Simulation summary

r2SCAN gives MgZr2Pd3 intermetallic [P4/mmm] a density of states within about 0.2 eV of the Fermi level of 0.782 states/eV per atom, a Drude plasma energy (mean over directions) of 5.069 eV, a Drude plasma energy (in the basal plane) of 5.516 eV, a Drude plasma energy (along c) of 4.028 eV, a resistivity times mean free path, ρλ (mean over directions) of 10.47 10⁻¹⁶ Ω m² and a resistivity times mean free path, ρλ (in the basal plane) of 8.793 10⁻¹⁶ Ω m².